Ba3NiNb2O9 (P-3m1) by r²SCAN+U -> mean phonon frequency (Ba) 109 cm-1, mean phonon frequency (Ni) 202 cm-1, mean phonon frequency (Nb) 256 cm-1, mean phonon frequency (O) 394 cm-1
Ag2CdSiTe2Se2 (C2) by r²SCAN + SOC (remark: The undoped crystal's own electrons and holes change the coefficient by 10 μV/K or more up to 10¹⁹ per cm³ at 900 K, and the second set's often at heavier doping and lower temperature too. Those values hang on the gap, and on giving electrons and holes the same relaxation time. r2SCAN usually makes a gap too narrow. HSE06 gives these bands a gap of 1.18 eV) -> undoped Seebeck coefficient (600 K) -447 μV/K, undoped Seebeck coefficient (900 K) -300 μV/K
cubic double perovskite barium magnesium tungstate, T = 600 K by r2SCAN -> frequency below which heat is carried in 100 nm grains (50%) 83 cm-1, frequency below which heat is carried in 100 nm grains (90%) 357 cm-1
V3CP (Cmcm) by r2SCAN -> phonon-limited resistivity at 300 K 53.0 μΩ cm